DFT results

At the PBEsol level, PbBe3O4 (P-62c) (remark: doubtful) shows a directional harmonic mean hole mass ⟨1/mh*⟩⁻¹ of 2.101 m_0.
At the r²SCAN level, LaYAl2O6 (I-42m) (-0.5% biaxial strain parallel to (001)) (remark: doubtful) shows a directional harmonic mean hole mass ⟨1/mh*⟩⁻¹ of 1.130 m_0.
At the MS2 level, an ultrathin sheet of Zr2Se3S (biaxial strain ε∥ = +3%) shows a directional harmonic mean hole mass ⟨1/mh*⟩⁻¹ of 0.234 m_0, a strain energy of 17.02 meV per atom and a mean in-plane 2D stress (positive = tensile) of 2.252 N/m.
At the PBE level, ZrTiO4 (Pmmm) (ε_[001] = +1%, uniaxial) shows a directional harmonic mean hole mass ⟨1/mh*⟩⁻¹ of 2.591 m_0, a strain energy of 1.144 meV per atom and a uniaxial normal stress (compression negative) of 3.388 GPa.
According to PBE, NaLaHf2O6 (I-42m) ((110) in-plane biaxial strain of +2%, no out-of-plane cell relaxation) has a directional harmonic mean hole mass ⟨1/mh*⟩⁻¹ of 1.358 m_0, a strain energy of 12.55 meV per atom and a mean in-plane normal stress in the tension-positive convention of 7.389 GPa.
At the PBEsol level, Mg3CdZn2O6 (Cm) (remark: doubtful) shows a directional harmonic mean hole mass ⟨1/mh*⟩⁻¹ of 0.962 m_0.
At the PBE level, GaAl2N3 (Cm) (ε_[100] = -1.2%, uniaxial) shows a directional harmonic mean hole mass ⟨1/mh*⟩⁻¹ of 0.635 m_0, a strain energy of 1.474 meV per atom and a uniaxial normal stress (compression negative) of -3.477 GPa.
At the rev-vdW-DF2 level, LuTaN2F2 (P-4m2) (remark: doubtful) shows a directional harmonic mean hole mass ⟨1/mh*⟩⁻¹ of 0.904 m_0.
According to LDA, cerussite (PbCO3) (Pnma) (remark: doubtful) has a directional harmonic mean hole mass ⟨1/mh*⟩⁻¹ of 1.696 m_0.
At the PBE level, BaSrTi2O6 (Amm2) (remark: doubtful) shows a directional harmonic mean hole mass ⟨1/mh*⟩⁻¹ of 1.345 m_0.
At the PBE+D3(BJ) level, Mo4Se5Te3 (P3m1) shows a directional harmonic mean hole mass ⟨1/mh*⟩⁻¹ of 1.089 m_0.
According to LDA, Ga3AlN4 (Pm) has a directional harmonic mean hole mass ⟨1/mh*⟩⁻¹ of 0.601 m_0.
According to r²SCAN, NiCO3 (R-3c) (remark: doubtful) has a directional harmonic mean hole mass ⟨1/mh*⟩⁻¹ of 3.473 m_0.
At the PBE+D3(BJ) level, CdZrO2Br2 (P4mm) (at 1 gigapascals) (remark: doubtful) shows a directional harmonic mean hole mass ⟨1/mh*⟩⁻¹ of 1.554 m_0.
According to PBE, an ultrathin sheet of Ge4SSeTe2 (biaxial strain ε∥ = +3%) has a directional harmonic mean hole mass ⟨1/mh*⟩⁻¹ of 0.340 m_0.
According to r²SCAN, Cs2NaYF6 (Fm-3m) (remark: doubtful) has a directional harmonic mean hole mass ⟨1/mh*⟩⁻¹ of 8.828 m_0.
At the GFN1-xTB (tight binding) level, CSi5N8 (R-3m) (remark: doubtful) shows a directional harmonic mean hole mass ⟨1/mh*⟩⁻¹ of 4.336 m_0.
According to vdW-DF, ScAl3O6 (R3) (remark: doubtful) has a directional harmonic mean hole mass ⟨1/mh*⟩⁻¹ of 1.123 m_0.
According to rVV10, AlB3N4 (Amm2) (remark: doubtful) has a directional harmonic mean hole mass ⟨1/mh*⟩⁻¹ of 1.345 m_0.
At the SCAN level, Li2CaSiO4 (I-42m) shows a directional harmonic mean hole mass ⟨1/mh*⟩⁻¹ of 2.181 m_0.
At the rev-vdW-DF2 level, PbSnI6 (R3) (-2.4% uniaxial strain along [11-20]) shows a directional harmonic mean hole mass ⟨1/mh*⟩⁻¹ of 0.889 m_0, a strain energy of 1.096 meV per atom and a uniaxial normal stress (compression negative) of -0.350 GPa.
According to r²SCAN, TiSiO4 (P-3m1) (at 8 gigapascals) has a directional harmonic mean hole mass ⟨1/mh*⟩⁻¹ of 1.113 m_0.
According to rev-vdW-DF2, Ge2Bi2Te5 (R3m) ((0001) in-plane biaxial strain of +2.25%, no out-of-plane cell relaxation) (remark: doubtful: the gap is so narrow that the bands may be inverted) has a directional harmonic mean hole mass ⟨1/mh*⟩⁻¹ of 0.270 m_0.
According to PBEsol, ScN (F-43m) (on the lattice of GaN) (remark: doubtful) has a directional harmonic mean hole mass ⟨1/mh*⟩⁻¹ of 1.352 m_0.